Calculated properties

Hg1 La1 Pd1 (P-62m, hexagonal) by PBEsol + SOC → T_c using a Morel–Anderson pseudopotential μ* of 0.10 0.82 K, T_c using a Morel–Anderson pseudopotential μ* of 0.16 0.19 K
Co1 Cr1 O6 Te1 (P-31c, trigonal) by r2SCAN+U (remark: has imaginary modes; may be too low, without LO-TO splitting) → upper limit of the phonon spectrum 679 cm-1
SrCaGe (Pnma) by r2SCAN → √⟨u_a²⟩ of Ge at 298 K 0.107 Å, rms displacement of Ge along the b axis at 298 K 0.103 Å, rms displacement of Ge along c at 298 K 0.104 Å
O6 Rh1 Sc1 Sr3 (R-3c, rhombohedral), at T = 600 K by r2SCAN → phononic part of the thermal conductivity 3.5 W/m·K, monoisotopic lattice thermal conductivity 3.5 W/m·K, κ_L at 100 nm grain size 3.0 W/m·K, phononic thermal diffusivity 1.2 mm²/s, heat capacity at constant volume (C_v) 2.89 MJ/(m³ K), C_v-weighted anharmonic phonon linewidth as % of frequency 3.2
Mg3 O8 V2 (Cmce, orthorhombic), electrons by r2SCAN + SOC (remark: The electrons are so heavy that they may hop rather than move in bands, which the calculation assumes) → thermoelectric power at 600 K and a carrier density of 1e+18 cm⁻³ -828 μV K⁻¹, thermoelectric power at 600 K and a carrier density of 1e+19 cm⁻³ -630 μV K⁻¹, thermoelectric power at 600 K and a carrier density of 1e+20 cm⁻³ -432 μV K⁻¹, thermoelectric power at 600 K and a carrier density of 1e+21 cm⁻³ -236 μV K⁻¹
Bi2 Ho1 I1 O4 (P4/mmm, tetragonal), at T = 300 K by r2SCAN → lattice contribution to the thermal conductivity parallel to a 7.7 W/m·K, b-direction phonon thermal conductivity k_ph 7.7 W/m·K, lattice thermal conductivity along the c axis 1.3 W/m·K
Mn2CrSe3S (Cm) by r2SCAN → percentage change in lattice constant a for a volume change of 1% 0.36, percent change in lattice parameter b per 1% change in volume 0.30, % change in c per 1% change in cell volume 0.26
monoclinic SrNb2O6, holes by HSE06 + SOC (remark: The holes are so heavy that they may hop rather than move in bands, which the calculation assumes) → thermoelectric power at 600 K and a carrier density of 1e+18 cm⁻³ 822 μV K⁻¹, thermoelectric power at 600 K and a carrier density of 1e+19 cm⁻³ 623 μV K⁻¹, thermoelectric power at 600 K and a carrier density of 1e+20 cm⁻³ 425 μV K⁻¹, thermoelectric power at 600 K and a carrier density of 1e+21 cm⁻³ 226 μV K⁻¹